Relaxed structures from a DFT study of As on O's site at the threading screw (c-type) dislocation in ZnO (P63mc)

They can include metastable forms and reference structures, such as a clean host or a free molecule. Learned potentials proposed many of the starting structures, and made any amorphous part.

The defect in the dipole's cell (AsO335Zn336), relaxed in r2SCAN:
672
Lattice="17.7143 -19.567 2.6031 20.9673 19.567 -2.603 0 0 10.4225" pbc="T T T"
O 27.657 12.14 -1.487
O 18.057 12.105 -1.362
O 24.456 12.144 -1.288
O 16.446 14.89 -1.304
O 21.247 12.128 -1.244
O 19.629 14.954 -1.107
O 22.849 14.958 -1.076
Zn 14.763 10.217 -1.038
Zn 27.704 10.26 -0.914
Zn 16.4 7.47 -0.85
Zn 26.079 7.463 -0.789
Zn 18.015 10.227 -0.774
Zn 16.391 12.983 -0.816
O 21.213 17.764 -0.795
Zn 19.617 7.432 -0.672
Zn 22.851 7.451 -0.652
Zn 21.237 10.244 -0.666
Zn 24.468 10.26 -0.714
Zn 26.1 13.056 -0.697
Zn 17.992 4.647 -0.592
Zn 24.471 4.66 -0.571
Zn 19.623 13.044 -0.611
Zn 22.857 13.051 -0.576
Zn 21.232 4.651 -0.5
Zn 17.985 15.829 -0.47
Zn 21.236 15.838 -0.364
O 35.61 1.863 -0.223
O 5.121 4.65 -0.102
Zn 1.868 0.905 0.121
Zn 5.113 0.897 0.108
O 8.301 4.779 0.092
Zn 14.586 -0.883 0.169
Zn 8.314 0.853 0.193
Zn 37.294 0.899 0.184
O 32.328 1.959 0.216
O 9.768 2.135 0.171
O 34.063 4.69 0.24
O 28.996 -2.16 0.34
Zn 33.994 0.872 0.338
O 9.993 7.467 0.43
Zn 16.342 -3.658 0.504
Zn 30.717 -1.115 0.53
Zn 6.726 3.667 0.508
Zn 26.008 -3.655 0.578
O 11.647 4.651 0.605
O 11.599 10.283 0.594
Zn 11.539 1.547 0.747
O 30.832 4.728 0.699
O 30.978 -4.704 0.79
Zn 13.129 -3.576 0.849
O 13.214 7.473 0.796
Zn 9.828 3.925 0.93
Zn 8.28 6.58 0.865
O 29.243 7.493 0.909
O 14.808 10.28 0.943
Zn 27.582 -6.634 0.995
Zn 29.183 -4.012 0.995
Zn 32.52 3.751 1.002
O 8.285 -4.6 1.091
O 13.446 1.998 1.07
O 29.151 1.991 1.126
O 14.835 4.699 1.133
O 16.427 7.469 1.128
O 27.634 10.27 1.064
Zn 11.572 -6.484 1.24
O 9.961 -1.702 1.204
O 27.583 4.72 1.152
Zn 11.539 6.525 1.225
O 26.008 7.485 1.187
O 18.031 10.259 1.202
O 16.433 13.06 1.158
O 32.514 -1.921 1.338
Zn 30.85 1.045 1.297
Zn 30.927 6.577 1.35
O 19.616 7.43 1.305
O 22.818 7.455 1.327
O 21.226 10.268 1.311
O 24.425 10.292 1.264
O 26.044 13.106 1.284
Zn 9.958 -9.305 1.382
Zn 30.868 -6.577 1.404
O 5.107 -4.603 1.415
O 17.993 4.609 1.387
O 24.414 4.647 1.41
Zn 13.138 9.337 1.405
O 19.635 13.087 1.366
O 22.834 13.094 1.401
Zn 9.979 -3.678 1.507
O 21.21 4.618 1.479
Zn 29.31 9.356 1.54
O 18.041 15.901 1.509
Zn 8.358 -6.495 1.615
O 6.714 -1.799 1.585
O 16.354 1.77 1.647
O 26.015 1.874 1.579
Zn 29.296 3.873 1.577
Zn 14.745 12.139 1.573
O 21.238 15.895 1.614
O 19.587 1.806 1.722
O 22.821 1.814 1.72
Zn 13.149 3.827 1.652
Zn 14.755 6.584 1.657
Zn 27.68 6.598 1.707
Zn 16.37 9.342 1.718
Zn 32.467 -3.799 1.791
O 3.496 -1.801 1.759
O 35.667 -1.791 1.773
Zn 26.063 9.347 1.804
Zn 27.675 12.105 1.754
Zn 17.975 6.513 1.899
Zn 24.451 6.542 1.938
Zn 19.612 9.305 1.9
Zn 22.843 9.328 1.93
Zn 18.009 12.103 1.871
Zn 24.464 12.136 1.946
Zn 16.404 14.874 1.888
Zn 6.768 -3.729 2.01
O 21.169 -0.98 2.043
O 27.394 -0.837 2.029
Zn 16.336 3.72 1.984
Zn 26.072 3.79 2.018
Zn 21.22 6.518 1.998
Zn 21.233 12.114 1.989
O 17.914 -0.993 2.061
O 24.385 -0.975 2.062
O 1.861 0.983 2.103
O 5.13 0.992 2.095
Zn 19.624 14.901 2.128
Zn 3.516 -3.726 2.19
O 14.558 -1.046 2.201
O 8.357 1.025 2.193
O 37.271 0.986 2.166
Zn 27.703 1.083 2.172
Zn 19.584 3.73 2.159
Zn 22.833 3.736 2.163
Zn 22.855 14.911 2.156
O 19.57 -3.757 2.345
Zn 8.271 -0.915 2.276
Zn 11.07 -0.628 2.254
Zn 14.633 0.96 2.273
O 33.956 0.994 2.343
O 22.82 -3.758 2.366
Zn 33.956 -1 2.407
Zn 17.96 0.946 2.434
Zn 24.461 0.969 2.409
Zn 21.25 17.691 2.431
O 19.579 -14.919 2.452
O 21.2 -6.535 2.545
O 16.322 -3.752 2.482
Zn 28.999 -1.757 2.524
Zn 37.299 -0.955 2.536
Zn 1.883 -0.947 2.514
Zn 5.129 -0.95 2.452
Zn 21.206 0.95 2.455
O 6.749 3.761 2.498
O 16.316 -14.923 2.56
O 17.96 -12.136 2.638
O 21.206 -12.124 2.605
O 19.584 -9.331 2.635
O 17.965 -6.532 2.597
O 26.067 -3.708 2.564
O 24.423 -12.082 2.727
O 22.817 -9.309 2.673
O 24.452 -6.527 2.657
O 11.55 1.135 2.695
O 14.73 -12.106 2.823
O 16.355 -9.338 2.751
O 14.731 -6.565 2.805
O 13.082 -3.79 2.836
Zn 16.284 -1.805 2.833
Zn 19.545 -1.834 2.775
Zn 22.772 -1.832 2.789
Zn 3.496 1.826 2.822
O 8.348 6.572 2.84
O 26.073 -9.331 2.874
Zn 25.952 -1.769 2.938
Zn 6.72 1.829 2.92
O 9.951 3.857 2.881
Zn 17.971 -15.886 3.038
Zn 21.204 -15.889 3.006
O 13.117 -9.303 3.016
O 27.682 -6.53 2.967
Zn 21.184 -4.631 3.045
O 29.274 -3.681 3
Zn 35.667 1.788 2.98
O 32.425 3.745 2.993
O 9.991 9.325 3.033
O 11.499 -12.082 3.136
Zn 17.966 -4.625 3.104
Zn 24.407 -4.622 3.14
Zn 5.095 4.627 3.119
Zn 14.741 -15.903 3.217
Zn 19.593 -13.088 3.192
Zn 22.806 -13.088 3.236
Zn 19.589 -7.449 3.219
O 11.5 -6.495 3.22
Zn 9.822 1.924 3.223
O 11.603 6.501 3.206
Zn 16.37 -13.088 3.299
Zn 17.991 -10.279 3.301
Zn 21.198 -10.267 3.265
Zn 16.393 -7.459 3.342
Zn 22.799 -7.431 3.253
Zn 14.776 -4.666 3.305
O 30.856 6.532 3.331
Zn 24.394 -10.237 3.39
O 9.894 -9.289 3.36
Zn 25.998 -7.455 3.448
O 30.921 -6.436 3.388
Zn 27.596 -4.622 3.424
Zn 13.194 -1.928 3.399
Zn 32.573 1.863 3.449
Zn 34.137 4.645 3.447
Zn 8.254 4.682 3.397
O 13.209 9.299 3.385
Zn 14.777 -10.25 3.49
O 9.774 -3.825 3.476
O 30.712 1.019 3.486
O 29.253 9.332 3.519
Zn 13.167 -13.04 3.559
Zn 13.175 -7.434 3.643
O 8.258 -6.531 3.595
O 13.147 3.59 3.62
O 29.2 3.808 3.572
O 14.792 6.461 3.631
Zn 9.925 7.444 3.646
O 14.853 12.096 3.555
Zn 27.643 -10.237 3.657
O 27.628 6.556 3.686
O 16.423 9.279 3.695
O 27.64 12.123 3.732
Zn 11.567 -10.228 3.798
Zn 29.249 -7.417 3.797
Zn 11.552 -4.609 3.812
O 32.577 -3.658 3.794
O 26.033 9.333 3.781
Zn 11.54 10.248 3.827
O 18.055 12.095 3.846
As 30.646 -0.754 3.948
Zn 11.48 4.641 3.858
Zn 30.935 4.672 3.936
O 18.011 6.459 3.877
O 24.435 6.487 3.918
O 19.639 9.28 3.877
O 22.842 9.307 3.908
O 24.452 12.151 3.924
O 16.468 14.909 3.862
Zn 9.96 -7.432 4.012
Zn 30.817 -4.55 3.97
O 6.688 -3.635 3.999
O 11.352 -1.362 3.966
O 16.379 3.644 3.961
O 26.045 3.675 4.006
O 21.231 6.474 3.976
Zn 13.126 7.436 4.044
O 21.248 12.122 3.968
O 19.604 3.67 4.136
O 22.829 3.668 4.142
Zn 29.313 7.471 4.138
O 19.641 14.94 4.109
O 22.858 14.958 4.136
O 3.477 -3.665 4.169
O 27.603 0.838 4.186
Zn 14.765 10.22 4.174
Zn 9.564 -2.129 4.345
O 8.185 -0.78 4.256
O 14.623 0.84 4.271
Zn 12.784 1.728 4.335
Zn 29.082 2.059 4.32
Zn 14.696 4.607 4.325
Zn 27.693 10.247 4.309
Zn 8.285 -4.746 4.376
O 5.071 -0.867 4.43
O 34.224 -0.807 4.435
O 17.948 0.887 4.41
O 21.207 0.886 4.434
O 24.442 0.871 4.396
Zn 27.654 4.743 4.406
Zn 16.359 7.419 4.356
Zn 26.054 7.483 4.429
Zn 17.999 10.213 4.43
Zn 16.404 13.009 4.385
O 21.252 17.759 4.413
O 1.878 -0.878 4.491
O 37.365 -0.868 4.513
Zn 19.598 7.423 4.536
Zn 21.226 10.238 4.545
Zn 24.456 10.27 4.5
Zn 26.094 13.067 4.518
Zn 5.118 -4.641 4.641
Zn 17.949 4.629 4.621
Zn 24.45 4.659 4.645
Zn 22.836 7.449 4.561
Zn 19.622 13.03 4.601
Zn 22.853 13.052 4.638
Zn 32.65 -1.898 4.695
Zn 21.212 4.645 4.709
Zn 17.998 15.813 4.747
O 16.357 -1.876 4.82
O 19.607 -1.878 4.756
O 22.889 -1.88 4.77
O 3.516 1.878 4.802
Zn 16.252 1.852 4.779
Zn 26.063 1.881 4.839
Zn 21.244 15.834 4.845
Zn 6.689 -1.86 4.91
O 26.269 -1.837 4.912
O 6.817 1.868 4.904
Zn 19.569 1.867 4.942
Zn 22.83 1.867 4.946
O 17.952 -15.817 5.017
O 21.207 -15.817 4.986
O 21.224 -4.652 5.025
Zn 3.492 -1.873 4.998
Zn 35.763 -1.89 4.972
O 35.651 1.886 4.97
O 17.967 -4.653 5.083
O 24.501 -4.64 5.124
O 5.148 4.639 5.101
O 14.696 -15.837 5.198
O 19.589 -13.041 5.17
O 22.826 -13.035 5.216
O 21.21 -10.24 5.244
O 19.591 -7.448 5.198
O 22.837 -7.432 5.232
O 10.149 1.886 5.154
O 16.338 -13.047 5.279
O 17.978 -10.264 5.279
O 16.378 -7.491 5.32
O 14.793 -4.769 5.284
Zn 17.986 -0.89 5.284
Zn 21.234 -0.904 5.271
Zn 24.509 -0.889 5.291
Zn 1.887 0.909 5.332
Zn 5.151 0.901 5.323
O 24.435 -10.238 5.365
O 26.049 -7.482 5.423
O 27.714 -4.713 5.417
O 13.331 -2.121 5.371
Zn 14.787 -0.843 5.388
Zn 27.867 -0.761 5.388
Zn 8.495 0.892 5.4
Zn 37.318 0.904 5.393
O 32.431 1.956 5.431
O 8.408 4.651 5.366
O 34.075 4.698 5.428
Zn 17.958 -17.74 5.457
O 13.106 -13.032 5.538
O 14.727 -10.245 5.47
O 13.104 -7.449 5.625
Zn 19.598 -3.678 5.578
Zn 22.832 -3.681 5.594
O 29.958 -0.548 5.629
Zn 34.096 0.859 5.573
O 10.005 7.442 5.624
Zn 19.589 -14.943 5.684
Zn 16.368 -3.659 5.695
Zn 6.744 3.664 5.738
Zn 16.359 -14.951 5.786
Zn 21.197 -12.121 5.837
O 11.501 -10.243 5.778
O 29.34 -7.439 5.782
Zn 17.989 -6.481 5.825
Zn 21.199 -6.48 5.779
O 11.45 -4.633 5.809
Zn 26.07 -3.646 5.753
O 11.637 4.645 5.83
O 11.597 10.242 5.804
Zn 17.986 -12.141 5.87
Zn 19.592 -9.304 5.867
Zn 22.799 -9.287 5.909
Zn 24.418 -6.47 5.893
O 30.818 4.668 5.923
Zn 24.388 -12.111 5.974
Zn 16.397 -9.336 5.989
O 9.884 -7.446 5.994
O 30.995 -4.63 5.984
Zn 11.562 -1.527 5.956
O 13.204 7.441 6.019
Zn 14.779 -12.121 6.054
Zn 26.015 -9.343 6.104
Zn 14.816 -6.569 6.06
Zn 13.271 -3.913 6.127
Zn 9.961 3.588 6.072
Zn 8.331 6.489 6.058
O 29.243 7.489 6.119
Zn 13.173 -9.313 6.25
Zn 27.598 -6.594 6.167
Zn 32.566 3.789 6.243
O 14.815 10.239 6.15
O 8.266 -4.679 6.35
O 9.653 -1.981 6.287
Zn 30.788 1.462 6.269
O 28.972 2.053 6.302
O 14.816 4.613 6.297
O 16.416 7.43 6.331
O 27.652 10.302 6.286
Zn 11.573 -12.109 6.377
Zn 11.561 -6.508 6.425
Zn 29.203 -4.186 6.427
O 13.142 1.72 6.402
O 27.575 4.734 6.38
O 26.012 7.498 6.405
O 18.042 10.217 6.406
O 16.469 12.979 6.359
Zn 11.524 6.491 6.462
O 19.626 7.418 6.514
O 22.832 7.446 6.539
O 21.236 10.263 6.524
O 24.434 10.299 6.477
O 26.063 13.12 6.496
Zn 9.962 -9.313 6.594
Zn 30.909 -6.559 6.601
O 5.108 -4.593 6.621
O 17.998 4.609 6.604
O 24.437 4.618 6.624
Zn 30.918 6.549 6.551
Zn 13.141 9.307 6.615
O 19.646 13.079 6.58
O 22.847 13.098 6.615
O 32.656 -1.799 6.674
Zn 13.122 3.693 6.715
O 21.225 4.609 6.689
O 18.05 15.896 6.733
O 16.386 1.81 6.775
O 26.069 1.765 6.827
Zn 14.745 6.504 6.831
Zn 29.317 9.356 6.752
Zn 14.767 12.092 6.793
O 21.254 15.897 6.823
Zn 8.347 -6.566 6.866
Zn 9.955 -3.809 6.865
O 6.747 -1.755 6.882
O 19.602 1.805 6.924
O 22.843 1.797 6.929
Zn 29.259 3.898 6.889
Zn 27.676 6.613 6.94
Zn 16.376 9.302 6.921
Zn 32.516 -3.76 6.973
O 3.513 -1.796 6.979
O 35.766 -1.815 6.963
Zn 26.078 9.367 7.018
Zn 17.98 6.512 7.108
Zn 24.464 6.524 7.146
Zn 19.629 9.289 7.112
Zn 22.856 9.323 7.14
Zn 18.046 12.051 7.084
Zn 16.497 14.758 7.149
Zn 6.769 -3.707 7.212
Zn 16.339 3.738 7.205
Zn 26.088 3.722 7.21
Zn 21.231 6.51 7.208
Zn 21.251 12.111 7.2
Zn 24.484 12.147 7.157
O 17.962 -0.985 7.271
O 21.223 -0.986 7.252
O 24.49 -1.008 7.262
O 1.881 0.987 7.316
O 5.161 1.004 7.307
Zn 19.647 14.898 7.337
O 17.959 -17.683 7.439
Zn 3.522 -3.722 7.409
O 27.85 -1.132 7.405
O 14.742 -1.009 7.387
Zn 31.18 -0.793 7.416
O 37.291 0.989 7.38
O 8.525 1.059 7.433
Zn 19.594 3.729 7.362
Zn 22.844 3.723 7.375
Zn 22.876 14.919 7.367
Zn 8.473 -0.95 7.503
Zn 12.022 0.659 7.456
Zn 14.828 0.93 7.471
Zn 27.739 0.929 7.461
O 19.592 -3.755 7.558
O 22.84 -3.767 7.572
Zn 24.461 0.939 7.641
Zn 17.973 0.956 7.629
O 34.024 1.017 7.561
Zn 21.26 17.691 7.648
O 19.594 -14.917 7.664
O 16.344 -3.753 7.685
O 26.092 -3.81 7.728
Zn 1.907 -0.941 7.734
Zn 5.145 -0.935 7.68
Zn 34.198 -0.937 7.691
Zn 21.214 0.946 7.663
O 6.763 3.76 7.717
O 16.331 -14.912 7.768
O 17.968 -12.134 7.849
O 21.219 -12.132 7.816
O 19.59 -9.335 7.846
O 17.971 -6.538 7.805
O 21.209 -6.541 7.756
Zn 37.365 -0.948 7.755
O 24.458 -12.139 7.948
O 22.829 -9.333 7.886
O 24.452 -6.549 7.87
O 11.553 -1.107 7.897
O 14.731 -12.103 8.032
O 16.358 -9.338 7.966
O 14.749 -6.559 8.036
Zn 26.081 -1.855 8.028
Zn 19.592 -1.829 7.987
Zn 22.836 -1.839 7.989
Zn 3.522 1.835 8.027
O 8.359 6.573 8.033
O 26.068 -9.371 8.078
O 27.67 -6.617 8.139
O 13.146 -3.84 8.079
Zn 16.376 -1.822 8.106
Zn 6.798 1.812 8.069
O 10.009 3.806 8.059
Zn 17.982 -15.878 8.248
Zn 21.22 -15.887 8.216
O 13.113 -9.305 8.228
O 30.827 1.018 8.171
Zn 35.707 1.828 8.214
O 32.469 3.762 8.209
O 9.98 9.311 8.246
Zn 17.99 -4.631 8.305
Zn 21.203 -4.634 8.257
O 29.262 -3.954 8.308
Zn 5.111 4.618 8.342
Zn 14.759 -15.889 8.423
Zn 19.6 -13.087 8.404
O 11.493 -12.093 8.356
Zn 19.596 -7.453 8.43
O 11.498 -6.481 8.407
Zn 24.411 -4.64 8.363
Zn 13.277 -1.908 8.414
O 11.598 6.509 8.443
Zn 16.375 -13.081 8.511
Zn 22.816 -13.102 8.452
Zn 17.996 -10.279 8.516
Zn 21.201 -10.275 8.477
Zn 22.801 -7.452 8.465
Zn 8.312 4.672 8.535
O 30.854 6.51 8.529
Zn 24.401 -10.286 8.598
O 9.896 -9.274 8.573
Zn 16.409 -7.466 8.569
O 30.936 -6.534 8.576
Zn 14.841 -4.672 8.592
Zn 32.534 1.847 8.646
Zn 9.893 1.941 8.619
O 13.206 9.306 8.595
Zn 14.776 -10.247 8.704
Zn 25.984 -7.505 8.662
Zn 27.493 -4.763 8.726
Zn 29.086 -2.056 8.694
O 13.323 3.843 8.685
Zn 34.161 4.656 8.685
O 29.257 9.32 8.728
Zn 13.175 -13.036 8.775
Zn 13.172 -7.432 8.844
O 8.311 -6.44 8.84
O 9.957 -3.568 8.833
O 14.842 6.549 8.811
O 14.834 12.092 8.776
Zn 27.64 -10.271 8.868
O 32.686 -3.905 8.924
O 29.254 3.661 8.85
O 27.652 6.505 8.912
Zn 9.918 7.436 8.869
O 16.438 9.315 8.901
Zn 11.562 -10.231 9.014
Zn 29.245 -7.457 9.007
Zn 11.544 4.619 9.03
O 26.049 9.322 8.993
Zn 11.531 10.23 9.035
Zn 11.622 -4.625 9.063
O 30.976 -1.686 9.074
Zn 30.949 4.646 9.145
O 18.028 6.473 9.089
O 24.446 6.487 9.123
O 19.647 9.287 9.09
O 22.848 9.308 9.117
Zn 9.978 -7.419 9.244
Zn 30.911 -4.67 9.225
O 6.725 -3.63 9.189
O 11.741 1.386 9.173
O 16.413 3.649 9.195
O 26.05 3.671 9.189
O 21.243 6.478 9.186
Zn 13.14 7.442 9.236
O 19.629 3.672 9.342
O 3.505 -3.664 9.386
O 27.675 0.831 9.433
O 22.843 3.671 9.352
Zn 29.322 7.458 9.353
Zn 8.413 -4.59 9.541
O 8.487 -0.828 9.5
O 14.908 0.793 9.453
Zn 29.427 1.792 9.516
Zn 13.532 2.144 9.548
Zn 6.751 -7.41 9.563
Zn 10.338 -1.71 9.559
O 18.028 0.876 9.608
O 21.232 0.884 9.641
O 24.457 0.871 9.616
Zn 27.705 4.659 9.601
Zn 14.819 4.758 9.581
O 1.9 -0.888 9.711
O 5.156 -0.88 9.656
O 37.355 -0.88 9.733
O 34.167 -0.845 9.672
Zn 32.774 -2.184 9.799
Zn 5.164 -4.623 9.855
O 19.549 -1.882 9.967
O 22.794 -1.896 9.966
O 25.992 -1.94 10.002
Zn 6.859 -1.84 10.011
O 3.489 1.877 10.008
Zn 26.095 1.897 10.023
O 16.26 -1.863 10.089
O 6.739 1.883 10.058
Zn 16.412 1.87 10.097
O 17.962 -15.81 10.228
O 21.217 -15.81 10.195
O 21.189 -4.659 10.236
Zn 3.545 -1.865 10.201
Zn 35.756 -1.893 10.22
Zn 19.617 1.877 10.163
Zn 22.847 1.874 10.163
O 24.447 -4.667 10.343
O 17.928 -4.649 10.287
O 12.927 -1.876 10.345
O 14.715 -15.813 10.405
O 19.585 -13.034 10.382
O 22.823 -13.043 10.429
O 19.57 -7.445 10.409
O 22.816 -7.445 10.442
O 16.34 -13.033 10.49
O 17.961 -10.246 10.493
O 21.199 -10.243 10.454
O 16.333 -7.446 10.544
Zn 17.926 -0.892 10.5
Zn 21.173 -0.903 10.483
Zn 24.393 -0.9 10.502
Zn 27.503 -0.823 10.502
O 24.423 -10.251 10.573
O 26.029 -7.514 10.637
O 14.676 -4.647 10.561
Zn 17.979 -17.732 10.666
O 14.722 -10.234 10.681
O 27.586 -4.811 10.679
O 13.113 -13.025 10.751
O 13.086 -7.441 10.822
Zn 19.568 -3.681 10.788
Zn 22.797 -3.686 10.807
Zn 19.6 -14.936 10.895
Zn 16.377 -14.934 11.001
Zn 21.199 -12.123 11.049
O 11.497 -10.242 10.99
O 29.316 -7.467 10.993
Zn 17.972 -6.474 11.042
Zn 21.185 -6.485 10.989
O 11.455 -4.636 11.035
Zn 17.986 -12.125 11.082
Zn 19.586 -9.301 11.08
Zn 22.792 -9.298 11.118
Zn 24.405 -6.493 11.097
Zn 24.397 -12.127 11.173
Zn 16.38 -9.302 11.198
O 9.893 -7.434 11.219
Zn 14.781 -12.108 11.268
Zn 26.002 -9.365 11.318
Zn 14.757 -6.486 11.254
Zn 13.166 -9.298 11.46
Zn 11.565 -12.114 11.58
O 17.938 -17.691 12.648
